First-principles data

According to r2SCAN on r2SCAN+rVV10 geometries, a surface Ru atom (bonded to H, O and 9 Ru; 1.1 Å below the adsorbate-free surface's top heavy atom; one of 2 alike) beside adsorbed atomic H on Ru(0001) with a quarter monolayer of atomic oxygen adsorbed at hcp hollows in a (2×2) arrangement (adsorbed at a surface density of 0.99 × 10¹⁴ per cm²) has a ground-state QTAIM charge of Ru of 0.28 e and a Ru Bader charge (core-hole state, incl. hole charge) of -0.04 e.

According to r2SCAN on r2SCAN+rVV10 geometries, a surface Ru atom (bonded to H, 6 Al and 4 Ru; 0.1 Å above the adsorbate-free surface's top heavy atom) beside intact adsorbed Pt(MeCp)Me3 on clean RuAl(110) slab (adsorbed at a surface density of 1.00 × 10¹⁴ per cm²) (remark: partly dissociated, with a bond stretched by over 18%; at best metastable, as a reacted form is lower) has a ground-state QTAIM charge of Ru of -1.73 e and a Ru Bader charge (core-hole state, incl. hole charge) of -1.55 e.